Simulation summary

SiO2(101) surface (α-cristobalite) bearing 4.9 OH/nm² as single silanols, reaction O-MoCl4* + H2O2 → O-MoCl3(OOH)* + HCl (co-reactant's ligand exchange; following O-H* + MoCl5 → O-MoCl4* + HCl; the grafted Mo is bonded to one O of the surface), 1.63 nm² surface cell by r2SCAN+rVV10 (remark: the saddle may be that of another motion) → d(Mo–O) at the TS (bond formed) 1.89 Å, d(H–O) at the TS (bond formed) 0.96 Å, d(H–Cl) at the TS (bond formed) 1.29 Å, TS bond length of the shorter of the two O–H bonds that are cleaved 2.21 Å, transition-state interatomic distance of the O–H bond broken in the reaction, larger of two values 2.68 Å, transition-state interatomic distance of the Mo–Cl bond broken in the reaction 2.72 Å